Calculated properties

crystal  symmetry  theory  remark  excess enthalpy over a mechanical mixture of P1 GaPSe3Te and P1 GaAsSe3Te [meV atom⁻¹]
Ga2AsPSe6Te2  P1  DFT (PBEsol)  doubtful: the cell and its end members may not have kept one structure  22.35